Calculations on Sr₂RuNbO₆ (P4/mmm) (uniaxial strain ∥ [001]: +1%) with PBE yield a magnetization M of 0.1 Bohr magnetons per atom.
Calculations on PtCoNi₆ (P4/mmm) with WC yield a magnetization M of 0.7 Bohr magnetons per atom.